| crystal | symmetry | method | formation energy [eV/atom] |
|---|---|---|---|
| Cu3TaS3Te | R3m | TM | -0.5 |
| TiFeNiSi2 | I-4m2 | MACE-MPA-0 (machine-learned potential) | -0.6 |
| ZnCuSb2 | Amm2 | PET-OMat-S (machine-learned potential) | 0.1 |
| Sr2Ca4TeSeS4 | C2 | r²SCAN | -2.3 |